According to PET-OMAD-S (machine-learned potential), cubic perovskite BiAlO₃ (space group Pm-3m, no. 221) (at p = 2.5 GPa) has an enthalpy relative to the R3c phase of 57.84 meV/atom.